Crystal & Case & Theory & Remark & Weakest principal silicon-29 hyperfine coupling [MHz] & Intermediate-magnitude principal value of the ²⁹Si hyperfine tensor [MHz] & ²⁹Si HF tensor principal value A_ii (largest in magnitude) [MHz] \\
\hline
4H-silicon carbide & substitutional chlorine on the carbon site adjacent to substitutional scandium on the silicon site, 4H polytype, charge +1, spin 1/2, on the quasi-cubic site of C and the quasi-cubic site of Si, about Cs symmetry, nucleus: Si with 4 C at 1.87 to 1.90 Å, 3.15 Å from the atom with the most spin, mean of 2 alike & HSE & the isotropic part lacks core polarization & -26.0 & -26.4 & -30.5 \\